Relaxed structures from a DFT study of TaAl3 (I4/mmm); D022 structure, in biaxial tension in (001)

They can include metastable forms, forms that only their symmetry keeps from distorting, and reference structures, such as a clean host or a free molecule. Many lattices were held, and may come from another functional.

The crystal (TaAl3), relaxed in r2SCAN with its biaxial tensile strain held at 0.8% and its other strains free:
{"group": "I4/mmm", "cell": {"a": 3.864, "c": 8.468}, "sites": [["Al", "2b", 0, 0, 0.5], ["Al", "4d", 0, 0.5, 0.25], ["Ta", "2a", 0, 0, 0]]}

The crystal (TaAl3), relaxed in r2SCAN with its biaxial tensile strain held at 2% and its other strains free:
{"group": "I4/mmm", "cell": {"a": 3.91, "c": 8.428}, "sites": [["Al", "2b", 0, 0, 0.5], ["Al", "4d", 0, 0.5, 0.25], ["Ta", "2a", 0, 0, 0]]}

The crystal (TaAl3), relaxed in r2SCAN with its biaxial tensile strain held at 4% and its other strains free:
{"group": "I4/mmm", "cell": {"a": 3.986, "c": 8.354}, "sites": [["Al", "2b", 0, 0, 0.5], ["Al", "4d", 0, 0.5, 0.25], ["Ta", "2a", 0, 0, 0]]}

The crystal (TaAl3), relaxed in r2SCAN with its biaxial tensile strain held at 6% and its other strains free:
{"group": "I4/mmm", "cell": {"a": 4.063, "c": 8.279}, "sites": [["Al", "2b", 0, 0, 0.5], ["Al", "4d", 0, 0.5, 0.25], ["Ta", "2a", 0, 0, 0]]}

The crystal (TaAl3), relaxed in r2SCAN with its biaxial tensile strain held at 8% and its other strains free:
{"group": "I4/mmm", "cell": {"a": 4.14, "c": 8.196}, "sites": [["Al", "2b", 0, 0, 0.5], ["Al", "4d", 0, 0.5, 0.25], ["Ta", "2a", 0, 0, 0]]}

The crystal (TaAl3), relaxed in r2SCAN with its biaxial tensile strain held at 10% and its other strains free:
{"group": "I4/mmm", "cell": {"a": 4.216, "c": 8.106}, "sites": [["Al", "2b", 0, 0, 0.5], ["Al", "4d", 0, 0.5, 0.25], ["Ta", "2a", 0, 0, 0]]}

The crystal (TaAl3), relaxed in r2SCAN with its biaxial tensile strain held at 12% and its other strains free:
{"group": "I4/mmm", "cell": {"a": 4.293, "c": 7.994}, "sites": [["Al", "2b", 0, 0, 0.5], ["Al", "4d", 0, 0.5, 0.25], ["Ta", "2a", 0, 0, 0]]}

The crystal (TaAl3), relaxed in r2SCAN with its biaxial tensile strain held at 16% and its other strains free:
{"group": "I4/mmm", "cell": {"a": 4.446, "c": 7.575}, "sites": [["Al", "2b", 0, 0, 0.5], ["Al", "4d", 0, 0.5, 0.25], ["Ta", "2a", 0, 0, 0]]}

The crystal (TaAl3), relaxed in r2SCAN with its biaxial tensile strain held at 15% and its other strains free:
{"group": "I4/mmm", "cell": {"a": 4.408, "c": 7.719}, "sites": [["Al", "2b", 0, 0, 0.5], ["Al", "4d", 0, 0.5, 0.25], ["Ta", "2a", 0, 0, 0]]}

The crystal (TaAl3), relaxed in r2SCAN with its biaxial tensile strain held at 14% and its other strains free:
{"group": "I4/mmm", "cell": {"a": 4.37, "c": 7.849}, "sites": [["Al", "2b", 0, 0, 0.5], ["Al", "4d", 0, 0.5, 0.25], ["Ta", "2a", 0, 0, 0]]}

The crystal (TaAl3), relaxed in PBEsol with its biaxial tensile strain held at 0.8% and its other strains free:
{"group": "I4/mmm", "cell": {"a": 3.861, "c": 8.475}, "sites": [["Al", "2b", 0, 0, 0.5], ["Al", "4d", 0, 0.5, 0.25], ["Ta", "2a", 0, 0, 0]]}

The crystal (TaAl3), relaxed in PBEsol with its biaxial tensile strain held at 2% and its other strains free:
{"group": "I4/mmm", "cell": {"a": 3.907, "c": 8.434}, "sites": [["Al", "2b", 0, 0, 0.5], ["Al", "4d", 0, 0.5, 0.25], ["Ta", "2a", 0, 0, 0]]}

The crystal (TaAl3), relaxed in PBEsol with its biaxial tensile strain held at 4% and its other strains free:
{"group": "I4/mmm", "cell": {"a": 3.983, "c": 8.358}, "sites": [["Al", "2b", 0, 0, 0.5], ["Al", "4d", 0, 0.5, 0.25], ["Ta", "2a", 0, 0, 0]]}

The crystal (TaAl3), relaxed in PBEsol with its biaxial tensile strain held at 6% and its other strains free:
{"group": "I4/mmm", "cell": {"a": 4.06, "c": 8.279}, "sites": [["Al", "2b", 0, 0, 0.5], ["Al", "4d", 0, 0.5, 0.25], ["Ta", "2a", 0, 0, 0]]}

The crystal (TaAl3), relaxed in PBEsol with its biaxial tensile strain held at 8% and its other strains free:
{"group": "I4/mmm", "cell": {"a": 4.137, "c": 8.193}, "sites": [["Al", "2b", 0, 0, 0.5], ["Al", "4d", 0, 0.5, 0.25], ["Ta", "2a", 0, 0, 0]]}

The crystal (TaAl3), relaxed in PBEsol with its biaxial tensile strain held at 10% and its other strains free:
{"group": "I4/mmm", "cell": {"a": 4.213, "c": 8.099}, "sites": [["Al", "2b", 0, 0, 0.5], ["Al", "4d", 0, 0.5, 0.25], ["Ta", "2a", 0, 0, 0]]}

The crystal (TaAl3), relaxed in PBEsol with its biaxial tensile strain held at 12% and its other strains free:
{"group": "I4/mmm", "cell": {"a": 4.29, "c": 7.983}, "sites": [["Al", "2b", 0, 0, 0.5], ["Al", "4d", 0, 0.5, 0.25], ["Ta", "2a", 0, 0, 0]]}

The crystal (TaAl3), relaxed in PBEsol with its biaxial tensile strain held at 14% and its other strains free:
{"group": "I4/mmm", "cell": {"a": 4.366, "c": 7.807}, "sites": [["Al", "2b", 0, 0, 0.5], ["Al", "4d", 0, 0.5, 0.25], ["Ta", "2a", 0, 0, 0]]}

The crystal (TaAl3), relaxed in PBEsol with its biaxial tensile strain held at 16% and its other strains free:
{"group": "I4/mmm", "cell": {"a": 4.443, "c": 7.513}, "sites": [["Al", "2b", 0, 0, 0.5], ["Al", "4d", 0, 0.5, 0.25], ["Ta", "2a", 0, 0, 0]]}

The crystal (TaAl3), relaxed in PBEsol with its biaxial tensile strain held at 15% and its other strains free:
{"group": "I4/mmm", "cell": {"a": 4.405, "c": 7.665}, "sites": [["Al", "2b", 0, 0, 0.5], ["Al", "4d", 0, 0.5, 0.25], ["Ta", "2a", 0, 0, 0]]}

The crystal (TaAl3), relaxed in PBEsol with its biaxial tensile strain held at 13.23% and its other strains free:
{"group": "I4/mmm", "cell": {"a": 4.337, "c": 7.887}, "sites": [["Al", "2b", 0, 0, 0.5], ["Al", "4d", 0, 0.5, 0.25], ["Ta", "2a", 0, 0, 0]]}

The crystal (TaAl3), relaxed in RPBE with its biaxial tensile strain held at 0.8% and its other strains free:
{"group": "I4/mmm", "cell": {"a": 3.913, "c": 8.582}, "sites": [["Al", "2b", 0, 0, 0.5], ["Al", "4d", 0, 0.5, 0.25], ["Ta", "2a", 0, 0, 0]]}

The crystal (TaAl3), relaxed in RPBE with its biaxial tensile strain held at 2% and its other strains free:
{"group": "I4/mmm", "cell": {"a": 3.959, "c": 8.538}, "sites": [["Al", "2b", 0, 0, 0.5], ["Al", "4d", 0, 0.5, 0.25], ["Ta", "2a", 0, 0, 0]]}

The crystal (TaAl3), relaxed in RPBE with its biaxial tensile strain held at 4% and its other strains free:
{"group": "I4/mmm", "cell": {"a": 4.037, "c": 8.464}, "sites": [["Al", "2b", 0, 0, 0.5], ["Al", "4d", 0, 0.5, 0.25], ["Ta", "2a", 0, 0, 0]]}

The crystal (TaAl3), relaxed in RPBE with its biaxial tensile strain held at 6% and its other strains free:
{"group": "I4/mmm", "cell": {"a": 4.114, "c": 8.382}, "sites": [["Al", "2b", 0, 0, 0.5], ["Al", "4d", 0, 0.5, 0.25], ["Ta", "2a", 0, 0, 0]]}

The crystal (TaAl3), relaxed in RPBE with its biaxial tensile strain held at 8% and its other strains free:
{"group": "I4/mmm", "cell": {"a": 4.192, "c": 8.294}, "sites": [["Al", "2b", 0, 0, 0.5], ["Al", "4d", 0, 0.5, 0.25], ["Ta", "2a", 0, 0, 0]]}

The crystal (TaAl3), relaxed in RPBE with its biaxial tensile strain held at 10% and its other strains free:
{"group": "I4/mmm", "cell": {"a": 4.27, "c": 8.207}, "sites": [["Al", "2b", 0, 0, 0.5], ["Al", "4d", 0, 0.5, 0.25], ["Ta", "2a", 0, 0, 0]]}

The crystal (TaAl3), relaxed in RPBE with its biaxial tensile strain held at 12% and its other strains free:
{"group": "I4/mmm", "cell": {"a": 4.347, "c": 8.095}, "sites": [["Al", "2b", 0, 0, 0.5], ["Al", "4d", 0, 0.5, 0.25], ["Ta", "2a", 0, 0, 0]]}

The crystal (TaAl3), relaxed in RPBE with its biaxial tensile strain held at 16% and its other strains free:
{"group": "I4/mmm", "cell": {"a": 4.503, "c": 7.663}, "sites": [["Al", "2b", 0, 0, 0.5], ["Al", "4d", 0, 0.5, 0.25], ["Ta", "2a", 0, 0, 0]]}

The crystal (TaAl3), relaxed in RPBE with its biaxial tensile strain held at 15% and its other strains free:
{"group": "I4/mmm", "cell": {"a": 4.464, "c": 7.829}, "sites": [["Al", "2b", 0, 0, 0.5], ["Al", "4d", 0, 0.5, 0.25], ["Ta", "2a", 0, 0, 0]]}

The crystal (TaAl3), relaxed in RPBE with its biaxial tensile strain held at 14% and its other strains free:
{"group": "I4/mmm", "cell": {"a": 4.425, "c": 7.946}, "sites": [["Al", "2b", 0, 0, 0.5], ["Al", "4d", 0, 0.5, 0.25], ["Ta", "2a", 0, 0, 0]]}
